DFT results

* Sr3Mn2O6 (space group I4/mmm): r2SCAN+U electron mass (in the ab plane) 0.76 m_e
* Tm4Te4O26S4 (space group P-1, #2): r2SCAN electron mass (along c) 0.52 m_e, electron mass (at 3° from a) 4.0 m_e, electron mass (normal to the ac plane) 16 m_e
* MoCsO2F3 (space group Imma, #74): r2SCAN electron mass (along b) 2.7 m_e, electron mass (along a) 3.0 m_e, electron mass (along c) 37 m_e
* Sr2MgP2 (space group Cmc21): r2SCAN+rVV10 electron mass (along a) 0.20 m_e, electron mass (along c) 0.78 m_e, electron mass (along b) 0.92 m_e
* PON (space group P1, #1): r2SCAN electron mass (at 9° from [1−10]) 0.74 m_e, electron mass (at 11° from [10−1]) 0.88 m_e, electron mass (at 28° from [111]) 0.96 m_e
* BaNa2Br4 (space group Cmcm, #63): r2SCAN+rVV10 electron mass (along a) 0.47 m_e, electron mass (along b) 0.77 m_e, electron mass (along c) 1.0 m_e
* LiBi2PdO6 (space group R3): r2SCAN electron mass (in the ab plane) 8.5 m_e, electron mass (along c) 6.5 m_e
* FeNiNa2F7 weberite: r2SCAN+U electron mass (along b) 49 m_e
* TaAg7S6 (space group Cm, #8): r2SCAN electron mass (at 9° from a) 0.26 m_e, electron mass (along b) 0.31 m_e, electron mass (at 9° from the normal to the ab plane) 0.37 m_e
* WCoLaNaO6 (space group P21, #4): r2SCAN+U electron mass (along b) 3.2 m_e, electron mass (along [10−1]) 6.7 m_e
* C3H6Br2Cu2N6 (space group P21/m, #11): r2SCAN+rVV10 electron mass (at 8° from the normal to the bc plane) 0.53 m_e, electron mass (at 8° from c) 0.62 m_e, electron mass (along b) 0.74 m_e
* Cs8Bi2Te (space group Immm): r2SCAN+rVV10 electron mass (along c) 0.25 m_e, electron mass (along a) 0.26 m_e, electron mass (along b) 0.27 m_e
* C12H8B2Br2O2 (space group P21/c, #14): r2SCAN+rVV10 electron mass (along b) 1.9 m_e, electron mass (along a) 4.2 m_e
* Tl3La3NpS8 (space group R-3m): r2SCAN+rVV10 electron mass (in the ab plane) 3.6 m_e
* sodium trimetaphosphate (NaPO3): r2SCAN electron mass (along b) 0.52 m_e, electron mass (along a) 0.55 m_e, electron mass (along c) 0.55 m_e
* InMgKBr6 (space group P-31c, #163): r2SCAN+rVV10 electron mass (in the ab plane) 0.73 m_e, electron mass (along c) 1.3 m_e
* WMgF6 (space group R-3, #148): r2SCAN+U electron mass (along c) 20 m_e
* SnFeNiO4 (space group Imma, #74): r2SCAN+U electron mass (along b) 0.31 m_e, electron mass (along c) 0.34 m_e, electron mass (along a) 0.34 m_e
* Np2AcK3S6 (space group C2/m, #12): r2SCAN+rVV10 electron mass (along b) 0.39 m_e, electron mass (at 4° from a) 0.44 m_e, electron mass (at 4° from the normal to the ab plane) 0.74 m_e
* C8H14N2O2 (space group P-1): r2SCAN+rVV10 electron mass (at 16° from [110]) 5.9 m_e, electron mass (at 19° from the normal to the ab plane) 11 m_e, electron mass (at 11° from [1−10]) 24 m_e
* Mn8BaO16 (space group P2/c, #13): r2SCAN+U electron mass (normal to the ab plane) 2.4 m_e, electron mass (along b) 5.2 m_e
* Cu2RbI3 (space group Cmcm, #63): r2SCAN+rVV10 electron mass (along a) 0.26 m_e, electron mass (along b) 0.26 m_e, electron mass (along c) 0.33 m_e
* C16H19BrN2O2 (space group P21, #4): r2SCAN+rVV10 electron mass (along a) 1.7 m_e, electron mass (along b) 39 m_e
* MnO2 (space group R-3m, #166): r2SCAN+U+rVV10 electron mass (in the ab plane) 0.92 m_e, electron mass (along c) 2.0 m_e
* Ag2TeO3 (space group P21/c, #14): r2SCAN electron mass (at 2° from [10−1]) 0.77 m_e, electron mass (along b) 0.84 m_e, electron mass (at 20° from [101]) 2.8 m_e
* LiSH (space group Pmc21, #26): r2SCAN electron mass (along c) 0.38 m_e, electron mass (along b) 0.62 m_e, electron mass (along a) 0.86 m_e
* ZnCd2O3 (space group Imm2, #44): r2SCAN electron mass (along b) 0.078 m_e, electron mass (along a) 0.086 m_e, electron mass (along c) 0.086 m_e
* In2Mg2NaCl7 (space group C2/m, #12): r2SCAN+rVV10 electron mass (along a) 0.43 m_e, electron mass (along b) 1.2 m_e, electron mass (normal to the ab plane) 4.9 m_e
* PaCu2Na2Se4 (space group C2/m, #12): r2SCAN electron mass (at 3° from c) 1.0 m_e, electron mass (at 3° from the normal to the bc plane) 10 m_e, electron mass (along b) 15 m_e
* FeNa2TeO6 (space group R3, #146): r2SCAN+U electron mass (in the ab plane) 2.4 m_e, electron mass (along c) 31 m_e
* NaV5Br12 (space group P1): r2SCAN+U+rVV10 electron mass (along a) 7.4 m_e, electron mass (at 9° from the normal to the ac plane) 26 m_e
* KCu2TaS4 (space group Ama2): r2SCAN electron mass (along a) 1.0 m_e, electron mass (along c) 2.1 m_e, electron mass (along b) 36 m_e